LDA gives CaPd4In2Sn in R-3m a density of states within about 0.4 eV of the Fermi level of 0.359 states/eV per atom.